Computed values

According to r2SCAN, Mo₂RhCo intermetallic [Pmmn, #59] has a density of 10.76 g/cm³, a mean distance to the nearest neighbour of 2.644 Å, a lattice constant a of 4.333 Å, a lattice constant b of 5.342 Å, a lattice constant c of 4.717 Å and a mean distance from Co to its 12 nearest neighbours of 2.678 Å.

At the vdW-DF level, As1 Bi1 Pb2 Rb2 [P3m1, #156] shows a mean electron mass of 0.38 m_e.

At the MS2 level, zirconium germanate [I4₁/amd, #141] shows a mean electron mass of 0.58 m_e.

According to PBEsol, Zr₂InGa intermetallic [Cmmm, #65] has a density of states within about 0.4 eV of the Fermi level of 0.661 states/eV per atom and a highest zone-centre vibration of the computed cell of 240.2 cm⁻¹.